DFT results

Crystal, Space group, Functional, Result
C7H6N4O4, "P-1, no. 2", hybrid DFT (HSE06), computed energy band gap 2.04 eV
NpO6Sr2Zr, "C2/m, no. 12", r2SCAN shifted to the HSE06 gap, refractive index along the b axis at 589 nm 1.99; principal refractive index at 589 nm (16° from a) 1.99; refractive index n for 589 nm light polarised at 19° to the c axis 2.01
BiH3Pu3, "Pm-3n, no. 223", DFT (r2SCAN), g(EF) 0.99 per eV per atom
La3Mg2Pd2Si4, "Immm, no. 71", DFT (r2SCAN), La 5d projected DOS at the Fermi level (states/eV per La atom) 0.70; La 4f projected DOS at the Fermi level (states/eV per La atom) 0.061; Pd 4d projected DOS at the Fermi level (states/eV per Pd atom) 0.23; Si 3p projected DOS at the Fermi level (states/eV per Si atom) 0.37
AgPd2Pt3, "P-3m1, no. 164", DFT (r2SCAN), formation enthalpy -0.04 eV/atom
Cu4Ga2MnTi, "P4/mmm, no. 123", DFT (r2SCAN), nearest-neighbour bond length d(Cu–Ga) 2.57 Å; nearest-neighbour bond length d(Mn–Cu) 2.57 Å; nearest-neighbour bond length d(Ti–Cu) 2.58 Å
Br2CoF2Rb2, "C2/m, no. 12", r2SCAN+U+rVV10, n(F 2p) per atom summed over filled states 5.8; DOS-weighted average of E − E_VBM over occupied F 2p states -2.92 eV
Ca7TiN6, Ibam, r2SCAN shifted to the HSE06 gap, static index of refraction (electronic only) 2.35; ion-clamped dielectric constant 5.53; refractive index at 589 nm 2.53; birefringence in the long-wavelength limit 0.070; refractive-index anisotropy at 589 nm 0.085; absorption threshold for vertical transitions at α = 1 μm⁻¹ 2.70 eV
AgIn5Ti4, "P4/mmm, no. 123", DFT (r2SCAN), ρλ product along the least favorable axis 66.8 ×10⁻¹⁶ Ω m²
Ba3Sn4P6, P21/m, r2SCAN+rVV10, electron effective mass for density of states calculations 0.89 m₀; electron effective density of states (Nc) at 300 K 2.1e+19 cm⁻³; energy offset of the second conduction band from the first 0.16 eV; effective mass (holes) 0.84 m₀; hole DOS effective mass 1.2 m₀; effective density of states in the valence band at 300 K 3.3e+19 cm⁻³
Hf2N2Sc, "Immm, no. 71", DFT (r2SCAN), nearest-neighbour bond length d(Hf–N) 2.21 Å; nearest-neighbour bond length d(Sc–N) 2.30 Å
AlMn5, "Cmmm, no. 65", DFT (r2SCAN), local magnetic moment on Al -0.07 μB
TaFe6Al5, P2/m, DFT (r2SCAN), nearest-neighbour bond length d(Fe–Al) 2.46 Å; nearest-neighbour bond length d(Ta–Fe) 2.55 Å
Cl9Ge3V, "Cc, no. 9", r2SCAN+U+rVV10, mean Bader basin volume V_Bader of Ge 20.4 Å^3; mean Bader basin volume V_Bader of V 9.4 Å^3; mean Bader basin volume V_Bader of Cl 29.6 Å^3
Cu2CdI2Br2, P2, r2SCAN+rVV10, effective mass of electrons 0.26 m₀
AuNpRbS3, "Cmcm, no. 63", r2SCAN+rVV10, computed direct gap Eg^dir 0.91 eV
CsHgSmTe3, "Cmcm, no. 63", r2SCAN+rVV10, formation enthalpy -1.21 eV/atom
C12H14O6, "P2_1/c, no. 14", r2SCAN+rVV10, nearest-neighbour bond length d(H–O) 1.01 Å; nearest-neighbour bond length d(C–H) 1.08 Å; nearest-neighbour bond length d(C–O) 1.24 Å; distance between nearest carbon atoms 1.39 Å
Ba3Au2Zn4, C2/m, DFT (r2SCAN), D(EF) with spin-orbit interaction 0.59 per eV per atom
CaMg4Sn5, "P4/mmm, no. 123", DFT (r2SCAN), interband ε2 at 0.5 eV 120; interband ε2 at 0.75 eV 52; interband ε2 at 1 eV 20; interband ε2 at 1.25 eV 11; interband ε2 at 1.5 eV 7.1; interband ε2 at 2 eV 5.0
Au2B3Ir4, "Amm2, no. 38", DFT (r2SCAN), cell volume per atom 12.6 Å³ per atom
F8Na2NiRh, "Cmmm, no. 65", r2SCAN+U, largest on-site spin moment (sphere-integrated) 1.72 μB
B3Pt4Rh, "Cc, no. 9", DFT (r2SCAN), g(EF) 0.30 per eV per atom
AsCa4OSb, "I4mm, no. 107", DFT (r2SCAN), ab-plane effective electron mass 0.22 m₀; effective mass of electrons along the crystallographic c axis 1.1 m₀